Calculated properties

Task: estimate the PBEsol+D3(BJ) result for a two-dimensional structure of gold(I) iodide (C2/m) (layer number N = 1).
Answer: hole mass (harmonic mean over directions) 0.337 m_e